Simulation summary

Calculations on interstitial O in amorphous InGaZnO4 of low density (5.53 g/cm³) (at a site where it rests at charge 0 as a peroxide ion, with O bonded to Zn at 1.98 Å, In at 2.17 Å, and O bonded to Ga at 1.99 Å, Zn at 2.05 Å, In at 2.57 Å) with r2SCAN meta-GGA (remark: a learned potential made the glass; not checked against measurements, and a related check on crystals missed; a single hole may be bound too weakly; one site in one model) yield an effective U parameter (correlation energy) of -0.09 eV. Calculations on an O atom (bonded to 4 Zn at 1.93 to 2.10 Å) in amorphous gallium-zinc oxide (1:5 Ga:Zn) (defect-free, quenched sample 3) with LAK on r2SCAN geometries (remark: such values missed their lab check; a learned potential made the glass) yield a ¹⁷O quadrupole coupling constant (C_Q) of -2.23 MHz. With r2SCAN+rVV10, we obtain for ZrO2 with the monoclinic P21/c structure, Ho acceptors on 18.8% of the cation sublattice, O-site vacancies (4.69%) providing charge compensation (stress-free, one quasi-random Zr26Ho6O61 cell) (remark: not checked against measurements; the polar phase is strongly distorted; a more distorted form of the stress-free polar phase is lower) an energy relative to the polar orthorhombic Pca2_1 phase of -7.8 meV per formula unit. With r2SCAN meta-GGA, we obtain for a pair made of Cl at the O position and a H interstitial defect in cuprite cuprous oxide (charge 0, atom: O with 4 Cu at 1.82 to 1.96 Å, 2.0 Å from the defect) a ground-state Bader charge of O of -1.09 e and a change in O Bader charge relative to the perfect crystal of 0.01 e.